First-principles data

Task: estimate the dielectric-dependent r2SCAN hybrid on r2SCAN geometries result for interstitial Na at the threading edge (a-type) dislocation in SiC in P63mc (4H polytype, Burgers vector 1/3⟨11-20⟩, line along [0001], glide plane (1-100), lowest core structure found, one defect per 10.1 Å of line) (remark: the same calculation in r2SCAN missed its lab check in Si; the clean core has a lower form, which was corrected for; may not be converged with the cell's size; a better reconstructed core would probably bind less).
Answer: binding energy to the dislocation (positive = attractive) for a mid-gap Fermi level, charge state -1 at the core and +1 in the bulk 5.96 eV

Task: estimate the r²SCAN result for a Ga atom (bonded to 4 O; 3.30 Å from the defect) at an O vacancy holding one H (charge -1; as H on metal; the missing O was bonded to 2 In, 1 Ga and 1 Zn; nearest metals In at 1.8 Å, Zn at 1.9 Å, Ga at 2.3 Å, In at 2.6 Å and Zn at 3.0 Å) in amorphous InGaZnO4 (a-InGaZnO4) (remark: such values missed their lab check; a learned potential made the glass; it may ionize in a larger cell; metals trap two of the electrons, and in HSE06 such forms are almost never as stable as charge +1; the sign means little, as η is near 1).
Answer: NQCC C_Q for Ga-71 -21.5 MHz and asymmetry ηQ of the quadrupole coupling tensor 0.98